According to r²SCAN + spin-orbit coupling, Pt$_{2}$Ge$_{3}$ (Pnma) (remark: The undoped crystal's own electrons and holes change the coefficient by 10 μV/K or more up to 10²¹ per cm³ at 300 K, up to 10²¹ at 600 K and up to 10²¹ at 900 K, and the second set's often at heavier doping and lower temperature too. Those values, of which some even have their sign reversed, hang on the overlap, and on giving electrons and holes the same relaxation time) has a undoped Seebeck coefficient (c, 300 K) of -3 μV/K, a undoped Seebeck coefficient (c, 600 K) of -4 μV/K and a undoped Seebeck coefficient (c, 900 K) of -2 μV/K.
According to HSE06 + spin-orbit coupling, MgPt$_{3}$O$_{6}$ (Cmmm) has a undoped Seebeck coefficient (600 K) of 595 μV/K and a undoped Seebeck coefficient (900 K) of 426 μV/K.
According to r²SCAN + spin-orbit coupling, Hf2TiPt4Sb4 (I-42m) (remark: The undoped crystal's own electrons and holes change the coefficient by 10 μV/K or more up to 10¹⁸ per cm³ at 900 K, and the second set's often at heavier doping and lower temperature too. Those values hang on the gap, and on giving electrons and holes the same relaxation time. HSE06 gives these bands a gap of 1.19 eV) has a undoped Seebeck coefficient (600 K) of 62 μV/K and a undoped Seebeck coefficient (900 K) of 113 μV/K.
At the r²SCAN + spin-orbit coupling level, MgHg$_{2}$Te$_{3}$ (Cc) (remark: The undoped crystal's own electrons and holes change the coefficient by 10 μV/K or more up to 10¹⁸ per cm³ at 600 K and up to 10¹⁹ at 900 K, and the second set's often at heavier doping and lower temperature too. Those values, of which some even have their sign reversed, hang on the gap, and on giving electrons and holes the same relaxation time. r2SCAN usually makes a gap too narrow. HSE06 gives these bands a gap of 0.77 eV) shows a undoped Seebeck coefficient (300 K) of -594 μV/K, a undoped Seebeck coefficient (600 K) of -286 μV/K and a undoped Seebeck coefficient (900 K) of -188 μV/K.